First-principles data

Task: estimate the r²SCAN result for a (0 1 0)-oriented ordered Hf$_{0.5}$Zr$_{0.5}$Si surface in Pmc2$_1$ (15.7 Å thick) (remark: doubtful: it includes the strain energy of another functional's geometry).
Answer: surface energy per unit area 2.40 J/m2

Task: estimate the PBE result for a (10-10) film of molybdenum monophosphide (MoP) (t ≈ 8 Å, outermost P atoms replaced with C).
Answer: electronic DOS in a window of about ±0.2 eV centered on the Fermi energy 0.609 states/eV per atom

Task: estimate the PBEsol result for AlAs$_3$GaIn in P3m1.
Answer: incompressibility 66 GPa

Task: estimate the LDA result for a neutral I vacancy (4-fold site) in CsCu2I3 in Cmcm (24-atom cell, from the pure elements) (remark: doubtful: it includes the strain energy of another functional's geometry).
Answer: E$_{form}$ 2.85 eV

Task: estimate the PBEsol result for the (1 0 0) facet of lanthanum copper oxyselenide (LaCuOSe) in P4/nmm (4.1 Å thick) (remark: doubtful: it includes the strain energy of another functional's geometry).
Answer: surface energy per unit area 0.72 J/m2

Task: estimate the LDA result for the (111) surface of Ni3Si in Pm-3m (10.1 Å film).
Answer: electronic DOS in a window of about ±0.2 eV centered on the Fermi energy 0.954 states/eV per atom

Task: estimate the r²SCAN result for a (1 1 0)-oriented gamma-titanium monoaluminide surface (8.0 Å thick) (remark: doubtful: it includes the strain energy of another functional's geometry).
Answer: surface energy per unit area 1.80 J/m2

Task: estimate the rev-vdW-DF2 result for a sheet of S$_4$SnZr in P2/m (layer number N = 1).
Answer: formation energy from the elements -0.95 eV atom⁻¹